DFT results

Formula  Case  Functional  Remark  Result
rock salt AlN with Be on 8.33% of the cation sites and Ge on 8.33% of the cation sites  stress-free, one quasi-random Al40Be4Ge4N48 cell  r2SCAN+rVV10  not checked against measurements  lattice constant a 4.034 Å
zinc blende ZnO with Ge on 4.17% of the cation sites and compensating vacancies on 4.17% of the cation sites  stress-free, one quasi-random Zn44Ge2O48 cell  r2SCAN+rVV10  not checked against measurements  lattice constant a 4.536 Å
zb-GaN:Be,Si with Be on 25% and Si on 25% of cation sites  stress-free, one quasi-random Ga24Be12Si12N48 cell  PBEsol  not checked against measurements  lattice constant a 4.288 Å
perovskite BaTiO₃:Sc,F (1 Sc_Ti + 1 F_O per 8 f.u.)  lowest arrangement found, stress-free, space group Cm, pseudocubic axes a ≤ b ≤ c  r2SCAN+rVV10  not checked against measurements  lattice constant a 4.006 Å; lattice constant b 4.006 Å; lattice constant c 4.069 Å; volume per formula unit 65.30 Å³; mean bond angle at the anions that join octahedra 172.9 degrees; largest deviation of a cell angle from 90° 0.2 degrees
AlN in the NaCl (B1) structure containing 6.25% magnesium and 2.08% tungsten on the metal sites  stress-free, one quasi-random Al44Mg3WN48 cell  r2SCAN+rVV10  not checked against measurements  lattice constant a 4.060 Å
Li-doped ZnO in the planar-constrained layered hexagonal phase (4.17% cation substitution, compensating vacancies at 2.08% of O sites)  stress-free, one quasi-random Zn46Li2O47 cell  r2SCAN+rVV10  not checked against measurements  lattice constant a 3.422 Å; lattice constant c 4.409 Å
perovskite BaTiO3 with 1 Zn for Ti and 2 Ta for Ti in 8 formula units  lowest arrangement found, stress-free, space group Cm, pseudocubic axes a ≤ b ≤ c  r2SCAN+rVV10  not checked against measurements  lattice constant a 4.028 Å; lattice constant b 4.041 Å; lattice constant c 4.041 Å; volume per formula unit 65.77 Å³; mean bond angle at the anions that join octahedra 174.6 degrees; largest deviation of a cell angle from 90° 0.1 degrees
Ag-doped polar orthorhombic HfO₂ (Pca2₁) with Ag on 6.25% of cation sites and charge-compensating vacancies on 4.69% of O sites  stress-free, one quasi-random Hf30Ag2O61 cell  LDA  not checked against measurements  lattice constant a 5.166 Å; lattice constant b 4.983 Å; lattice constant c 5.036 Å